Calculated properties

crystal, space group, system, method, remark, result
a-InGaZnO4 model prepared by cooling at 270 K/ps, -, "Zn atom (bonded to 4 O; to 5 O without the defect; 2.53 Å from the defect) at an O vacancy (charge 0; the missing O was bonded to 1 In, 1 Ga and 1 Zn; nearest metals Ga at 1.6 Å, In at 2.4 Å, Zn at 2.5 Å, Zn at 2.8 Å and In at 3.0 Å)", HSE06 on r²SCAN geometries, such values missed their lab check; a learned potential made the glass; it may ionize in a larger cell, quadrupole coupling C_Q of ⁶⁷Zn 41.6 MHz
quartz (silica), "P3221, No. 154", "O-site As, overall spin moment 1 μB when the defect charge is 0, 0 μB when it is -1", HISS, a lower state was found; such values missed their lab check, emission width at 0 K (electron capture at charge 0) 0.61 eV; emission width at 0 K (hole capture at charge -1) 0.62 eV